Simulation summary

At the DFT-HSE06 level, the intermetallic LaAu2Ag2(100) surface in I4/mmm (8.0 Å film) (remark: doubtful: it includes the strain energy of another functional's geometry) shows a surface formation energy of 0.96 J/m^2.
According to EV93, a 2D form of tantalum tungsten sulfide (TaW2S6) in Cm (1 layer) has a density of states N(E) averaged over approximately E_F ± 0.2 eV of 0.317 states/eV per atom.
According to rVV10, YScAgCu in P4mm has a density of states N(E) averaged over approximately E_F ± 0.4 eV of 0.901 states/eV per atom.
At the DFT-PBEsol level, the intermetallic Hf4RhPd(100) surface in Cmmm (6.9 Å film) shows a density of states N(E) averaged over approximately E_F ± 0.2 eV of 1.088 states/eV per atom.
According to BEEF-vdW, In substituting for Si in Ta2Si in I4/mcm (1 in 8) has a ΔE_sub of 3.63 eV.
According to GFN1-xTB (tight binding), Fe_Mo (next to 2 S and 4 Se) in a sheet of NbMo3S4Se4 (16.7% Fe) (remark: doubtful: the average over energy may be far from the value at the Fermi level itself, and can even change the other way) has a density of states N(E) averaged over approximately E_F ± 0.4 eV of 0.430 states/eV per atom.
At the DFT-PBEsol level, the (11-20) surface of MoZnInF6 in P312 (8.2 Å film) shows an E_vac − E_VBM of 4.64 eV.
At the DFT-HSE06 level, the PbCdOCl2(010) surface in P2_1/c (18.1 Å film) shows a conduction band minimum below the vacuum level of 3.31 eV.
At the DFT (LDA) level, the (110) surface of TiWN in I41md (8.9 Å film) shows a work function φ of 3.88 eV.
According to SevenNet-l3i5 (machine-learned potential), a neutral La-on-Ag antisite (6-fold site) in LaAg3Sb2 in P-3m1 (36-atom cell, from the pure elements) has an energy of formation of -2.47 eV.
At the DFT-r2SCAN level, a (110)-oriented film of La5CS4 (about 13 Å thick ({210} on the underlying cubic axes), with Gd for the outermost La) shows a density of states N(E) averaged over approximately E_F ± 0.2 eV of 0.432 states/eV per atom, a DOS spin polarization near E_F of 8.75 % and a maximum site-projected spin moment of 6.904 μB.
At the DFT-PBEsol level, intermetallic Pu2TaRh9 in P-3m1 shows an isotropic shear modulus μ (Hill approximation) of 99.14 GPa, a Young's modulus E in the Hill approximation of 263.5 GPa, a highest Γ-point phonon frequency of the simulation cell of 217.3 cm^-1, a VRH Poisson's ratio of 0.329, a longitudinal wave velocity of the polycrystalline aggregate of 5.122 km s⁻¹ and a transverse elastic wave velocity in the polycrystal of 2.587 km s⁻¹.
According to DFT-HSE06, the (10-10) surface of Mg4Au3In in R-3m (6.8 Å film) (remark: doubtful: the cells may differ in a second way, such as a distortion that only some of them made, so their differences needn't come from the stated change) has a density of states N(E) averaged over approximately E_F ± 0.2 eV of 0.312 states/eV per atom.
According to r2SCAN+SOC, the Ge5Si(100) surface in P2_1/m (13.8 Å film, hydrogen-capped) has an excess energy per unit surface area vs. the bulk and free H2 molecules of 0.467 J/m^2.
According to DFT-r2SCAN, Pt_Pd (5-fold site) in strontium palladium aluminum silicide (Sr2Pd3AlSi4) in C222 (1 in 9) has a lattice parameter a of 5.963 angstrom, a b lattice parameter of 5.984 angstrom, a unit-cell parameter c of 10.45 angstrom, a ⟨d_NN⟩ (dopant site, 5-fold coordination) of 2.453 angstrom and a change in average atomic volume of -0.014 %.
According to HISS, the intermetallic AgAl3(100) surface in P4/nmm (10.1 Å film) (remark: doubtful: it includes the strain energy of another functional's geometry) has a surface formation energy of 1.05 J/m^2.
According to MACE-MPA-0+D3(BJ) (machine-learned potential), Ca5S4Se in C2/m has a volume per atom of 23.1 Å³ per atom.
At the DFT (LDA) level, Ge substituting for Al (site 2 of 3) in Al2S3 in R-3 (1 in 16) (remark: doubtful) shows a net spin magnetic moment per cell of 0.216 μB and a maximum site-projected spin moment of 0.035 μB.
According to HISS+SOC, the intermetallic MgLaNiAl(110) surface in Cmc2_1 (7.9 Å film) (remark: doubtful: it includes the strain energy of another functional's geometry) has a surface formation energy of 1.34 J/m^2.
According to DFT-r2SCAN, intermetallic Ta5WSn2 in P-4m2 has a density of 15.10 g/cc, a mean nearest-neighbor separation of 2.706 angstrom, a lattice parameter a of 5.262 angstrom, a unit-cell parameter c of 5.266 angstrom, an average bond length from W to its 14 closest atoms of 3.057 angstrom and an average bond length from Ta to its 14 closest atoms of 3.058 angstrom.
At the BEEF-vdW level, the (110) surface plane of lead hafnium oxide (PbHfO3) in C2/m (14.9 Å film) shows a conduction band minimum below the vacuum level of 2.54 eV.
According to DFT-PBEsol, Sc2Co3Al in R-3m has an E_f of -0.41 eV atom⁻¹.
At the r2SCAN+D3(BJ)-ATM level, a neutral H interstitial in RbKI2O6 in Pm (30-atom cell) shows a net spin magnetic moment per cell of 1 μB and a maximum site-projected spin moment of 0.762 μB.
According to DFT (LDA), the (10-10) surface of Ti2Ni3Cu3 in R32 (7.8 Å film) (remark: doubtful: it includes the strain energy of another functional's geometry) has a surface formation energy of 2.70 J/m^2.